the sublimation 1/2 Hf2(C8H20N2Si)4(s) → HfC16H40N4Si2(g) (C8H20N2Si has SMILES CC(C)[N-][Si](C)(C)[N-]C(C)C), molecular crystal, space group P21/c, 4 formula units per primitive cell, hypothetical packing copied from the Zr analogue | r2SCAN+rVV10//rev-vdW-DF2 (remark: the same calculation in rev-vdW-DF2 missed its lab check on differences between like compounds) | static sublimation energy without vibrational contributions: 189.9 kJ mol⁻¹ | latent heat of sublimation at 298 K, estimated by subtracting 2RT from the static energy: 184.9 kJ mol⁻¹
clean Co(0001) surface, C atom (in CO; bonded to O, and to 3 Co of the surface; one of 2 alike) of the adsorbed product of the step W(CO)5* → W(CO)4* + CO* (earlier: W(CO)6 dissociates at its bond to CO), coverage 1.19 per nm² | r2SCAN on r2SCAN+rVV10 geometries (remark: the product may have lower forms) | Bader charge on C in the ground state: 0.65 e | atoms-in-molecules (AIM) charge on C with the core vacancy present and its charge counted: -0.01 e | ground-state μ_spin(C): -0.04 μB | local spin moment ms(C) with the core hole present: -0.11 μB | Bader electrons gained by the adsorbate upon core-hole creation (overestimates the charge transfer): 1.13 | initial-state ΔBE(C 1s) range across like atoms (max − min): 0.06 eV
α-cristobalite SiO2(101) with 4.9 single silanols per nm², band of the bend of OH bonded to Si (mixed with the Si-O stretch of OH bonded to Si; motion of the slab's own bonds; 2 modes per cell) at the reacting site before the step O-H* + Mo(NtBu)2(NMe2)2 → O-Mo(NtBu)2(NMe2)* + HNMe2, 1.6 nm² cell | GGA-PBEsol (remark: such values missed their lab check in r2SCAN+rVV10) | intensity-weighted average harmonic wavenumber: 991 cm-1
dissociation of adsorbed Si2H6 into adsorbed SiH3SiH2 and H on F-covered, Si-terminated tetragonal MoSi2(112) (16.9 F nm⁻²), 1.24 nm² cell | optB88-vdW//rev-vdW-DF2 (remark: the same calculation in rev-vdW-DF2 missed its lab check on clean surfaces' barriers; the surface itself rearranges; the layer has a lower arrangement that the search missed; the layer rearranges into a higher form than its reference, and a lower one may exist; may include a further rebuilding of the surface) | ETS − EIS, with the adsorbed reactant as initial state: 1.28 eV
gas-phase ligand-exchange reaction MoO2I2 + BCl3 → MoO2ClI + BCl2I | r2SCAN-D4//ωB97X-D3(BJ) (remark: not checked against measurements) | ΔH of reaction at 298 K: 27.6 kJ mol⁻¹
clean Ir(111) surface, band of the C-C stretch of CH bonded to two C and Ru (the higher in wavenumber of 2 such; 2 modes per cell) at the reacting site after the step RuCp2 → Ru(C5H5)* + C5H5*, 1.0 nm² cell | GGA-PBEsol (remark: the product may have lower forms) | mean bond length ⟨r⟩ of the stretching bonds: 1.429 Å
hydroxylated α-Al2O3(0001) slab bearing 15.3 bridging OH per square nanometer of surface, band of the Si-O stretch of O bonded to two Al and Si (one mode per cell) at the reacting site after the step O-H* + SiMe2(NMe2)2 → O-SiMe2(NMe2)* + HNMe2, 1.4 nm² cell | r2SCAN+rVV10 (remark: such values missed their lab check in r2SCAN+rVV10; the product may have lower forms) | harmonic frequency: 919 cm-1 | ν̃_harm with H replaced by ²H: 906 cm-1
initially bare Mo(211), after adsorbing 4.1 Br per nm², reaction 1/2 Br2(g) → Br(surface), 0.97 nm² cell | rev-vdW-DF2//r2SCAN+rVV10 (remark: r2SCAN+rVV10 missed its lab check; r2SCAN+rVV10's magnetism here may be an artefact) | mean ΔE_rxn from zero up to this coverage: -3.06 eV | mean reaction energy between 2.1 nm⁻² and this coverage: -3.08 eV
A-lanthanum oxide, substitutional C impurity at the O site (C_O), net spin 1 μB at charge +3 and 2 μB at charge +2, in a metastable form at charge +2 | r2SCAN + one-dimensional multiphonon theory with HSE06 coupling (remark: one charge is never the lowest (negative U); from an extrapolated curve; near or past the s-wave limit, so it only shows fast capture; such values missed their lab check badly, and real capture can be far faster) | direct NMP electron capture cross section, 300 K, charge state +3: 2.5e-13 cm²
wurtzite ZnO (P63mc), N on O's site, charge +1, 2 unpaired electrons, no free-carrier scattering, 1e20 defects/cm³, 300 K, relaxation-time approximation | r2SCAN + T-matrix and Boltzmann transport (remark: this method missed its lab check on dopants that give free carriers; the defect's scattering is probably a little low; leaves out scattering by the defect's spin or reorientation; sensitive to a small gap between the defect's levels) | frequency below which phonons contribute 50% of κL: 2.3 THz | MFP at the 50% point of the phonon thermal conductivity accumulation function: 68 nm
monoclinic HfO2 (P21/c), F on O's site next to In on Hf's site, charge +1, spin 1/2, on the O site with 3 Hf at a mean 2.08 Å, about C1 symmetry, nucleus: O with 2 Hf at 2.04 to 2.10 Å and 1 In at 2.09 Å, 2.81 Å from the atom with the most spin | HSE | p-orbital spin population in the atom's PAW sphere: 0.024 electrons
amorphous In-Ga-Zn oxide (In:Ga:Zn = 1:1:2), O atom (bonded to 1 In, 1 Ga and 1 Zn; 2.91 Å from the defect) at an O vacancy holding one H (charge -1; as H on metal; the missing O was bonded to 1 In, 1 Ga and 1 Zn; nearest metals Ga at 1.7 Å, In at 2.2 Å, Zn at 2.4 Å, Zn at 3.1 Å and Zn at 3.2 Å) | HSE06 on r2SCAN geometries (remark: such values missed their lab check; a learned potential made the glass; it may ionize in a larger cell; metals trap two of the electrons, and in HSE06 such forms are almost never as stable as charge +1) | ¹⁷O quadrupolar coupling constant C_Q: 5.78 MHz
zinc sulfide (F-43m), S_Zn at the Zn core of the 30° Shockley partial dislocation, Burgers vector 1/6⟨112⟩, line along ⟨110⟩, glide plane (111), core structure: glide set, unreconstructed, one defect per 15.2 Å of line | HSE06 on r2SCAN geometries (remark: the same calculation in r2SCAN missed its lab check in Si; includes the potential of a charged line, which depends on the cell) | segregation energy to the dislocation with EF at VBM + 1.05 eV, sign chosen so that positive means attraction: 1.66 eV | segregation energy to the dislocation with EF at VBM + 2.42 eV, sign chosen so that positive means attraction: 3.41 eV
transition state of the gas-phase protolysis MoCp2Cl2 + N2H4 → Mo(NH2NH)CpCl2 + CpH, singlet path | ωB97X-D3(BJ) | d(Mo–C) of the breaking bond: 2.61 Å | MBO of the breaking Mo–C bond: 0.81 | d(H–N) of the breaking bond: 1.37 Å | MBO of the breaking H–N bond: 0.32 | interatomic distance R(Mo-N) of the incipient bond: 2.09 Å | Mayer bond order of the forming Mo-N bond: 1.41
insertion reaction SiHCl3 + SiHCl → SiH2ClSiCl3 in the gas phase | r2SCAN-D4//ωB97X-D3(BJ) (remark: the same calculation in ωB97M-V missed its lab check on activation energies) | activation enthalpy at 298 K relative to the separated reactants on the singlet surface: -19.4 kJ mol⁻¹
HfO2/SiO2 on s-Si0.75Ge0.25(001) (pseudomorphic to Si), Ge atom (bonded to 2 Si at 2.35 Å, 1 P at 2.35 Å and 1 Ge at 2.45 Å; bonded to the added P; 1.8 Å into the Si0.75Ge0.25 from the Si0.75Ge0.25/SiO2 interface at the channel's lower face) at a Si dangling bond (backed by two Ge and one Si) with P in place of the Si (charge 0; 0.5 Å into the Si0.75Ge0.25 from the Si0.75Ge0.25/SiO2 interface at the channel's lower face) in a stack | HSE06 ΔSCF (remark: atoms' shifts narrowly missed their lab check; one small model of the interface; the alloy is an ordered stand-in) | Ge 2p core-level shift (CLS) referenced to the same atom in the defect-free cell: 0.28 eV